[r2SCAN+rVV10 with HSE06 band edges] hexagonal Hf(0001)/bixbyite Dy2O3(110) interface (remark: this method failed a lab check: a barrier's change between two metals on one substrate; 4f levels left out): electron barrier = 1.11 eV, hole barrier = 4.38 eV
[DFT-r2SCAN] Zr–6H-SiC(0001) interface: interface energy = -0.33 J/m²
[r2SCAN+rVV10] ReO3-type ScF3(100) covered by tetragonal CuAl2(110) (remark: this method failed a lab check: work of separation): work of separation = 0.62 J/m²
[r2SCAN with hybrid band edges] amorphous Hf0.5Zr0.5O1.22N0.52 gate dielectric on GaN (remark: a learned potential made the glass; this method failed a lab check: barrier for electrons): electron barrier = 0.575 eV
[DFT-HSE06] tetragonal AgGaS2(103)/tetragonal CuAlSe2(103), fit 2 (remark: not checked against measurements): valence offset (film less substrate) = -0.60 eV, conduction offset (film less substrate) = -0.62 eV
[DFT-r2SCAN] Mo3Ga deposited on amorphous Al2O3 (remark: a learned potential made the glass): work function of the parted electrode = 4.195 eV, unrelaxed work of separation = 1.207 J/m²
[DFT-r2SCAN] ZrZn–AlN(0001) interface: interface energy = 1.78 J/m²
[HSE06 + SOC] GaAs–ZnTe0.375S0.625 heterointerface, (110) orientation, at the in-plane lattice constant of GaAs: hole barrier from the first layer into the second = 0.528 eV, calculated first layer's gap = 1.304 eV, calculated second layer's gap = 1.987 eV
[DFT-r2SCAN] HfPd3 on c-BN(001): interface energy = 4.39 J/m²
[r2SCAN+rVV10] I-42d CdSnP2(110) on P-4m2 AlInAs2(100) [zincblende (110)]: work of separation = 1.75 J/m², shortest distance across = 2.35 Å, interface dipole = -0.04 eV
[r2SCAN+rVV10 with HSE06 band edges] orthorhombic TiSi(001)/orthorhombic RuAs2(001) interface (remark: this method failed a lab check: a barrier's change between two metals on one substrate): electron barrier = 0.43 eV, hole barrier = 0.57 eV
[r2SCAN+rVV10] Pmc21 AlInN2(100) [wurtzite (11-20)] on P-3m1 La2O2S(01-11): work of separation = 1.59 J/m², shortest distance across = 1.81 Å, interface dipole = 1.51 eV
[r2SCAN+rVV10] tetragonal BaTiO3(110) covered by cubic NiAl(110) (remark: this method failed a lab check: work of separation): work of separation = 1.35 J/m²
[r2SCAN+rVV10 with HSE06 band edges] Au(111)/La2O3(0001) interface: electron barrier = 3.07 eV
[r2SCAN+rVV10 with HSE06 band edges] orthorhombic Sb2S3(101)/orthorhombic YCuS2(100): valence offset (film less substrate) = 0.04 eV, conduction offset (film less substrate) = -0.83 eV
[r2SCAN+rVV10 with HSE06 band edges] hexagonal TaB2(10-11)/cubic ScNiSb(110) interface (remark: this method failed a lab check: a barrier's change between two metals on one substrate): electron barrier = 0.17 eV, hole barrier = 0.20 eV
[r2SCAN+rVV10] P4/nmm CuMnAs(100) on R-3m Ba3Nb2O8(01-12): shortest distance across = 2.00 Å, interface dipole = 1.96 eV
[r2SCAN with HSE06 band edges] TiZn2 on 4H-SiC(000-1) (remark: this method failed its lab check): electron barrier = 1.05 eV, hole barrier = 2.08 eV
[DFT-HSE06] Cu_i at the CoSi2(001)/Si(001) interface, 7-fold model, 1.69×10¹⁴ cm⁻² (remark: another sort of site lies lower; the contact is strongly strained; a lone dopant may differ; an idealized interface; the same calculation in r2SCAN failed its lab check): energy relative to the main interface site (as an interstitial, in the interior of Si) = 2.02 eV, energy relative to the main interface site (as an interstitial, in the interface) = 0.00 eV, energy relative to the main interface site (in place of Co, in the first atomic layer of CoSi2) = -0.26 eV, energy relative to the main interface site (as an interstitial, in the interior of CoSi2) = 1.33 eV
[r2SCAN+rVV10 with HSE06 band edges] single-layer BiOBr/NbN(100) (remark: this method failed a lab check: a barrier's change between two contacts, against spectra): hole barrier = 3.85 eV
[r2SCAN+rVV10 with HSE06 band edges] I4/mmm TiAl3(112) on R-3c RhF3(01-12) (remark: this method failed a lab check: a barrier's change between two metals on one substrate): electron barrier = 1.24 eV, hole barrier = 1.97 eV
[r2SCAN+rVV10] cubic ScNiBi(110) covered by tetragonal FeNi(100): shortest distance across = 2.49 Å, interface dipole = 0.58 eV
[DFT-HSE06] In substituting for Ge at the Al(001)/Ge(001) interface, 1.55×10¹⁴ cm⁻² (remark: the reference site may not be converged; an idealized interface; the same calculation in r2SCAN failed its lab check): segregation energy (from the interior of Ge) = -0.93 eV
[r2SCAN+rVV10] cubic perovskite RbCaF3(100) covered by tetragonal Ni3P(100): shortest distance across = 1.98 Å, interface dipole = 2.04 eV